{"formula": "K2ZnF4", "sg": "I4/mmm", "case": "at 300 K", "xc": "r²SCAN", "lattice thermal conductivity within one 100 nm grain (a) [W/(m K)]": 2.0, "lattice thermal conductivity within one 100 nm grain (b) [W/(m K)]": 2.0, "lattice thermal conductivity within one 100 nm grain (c) [W/(m K)]": 1.3}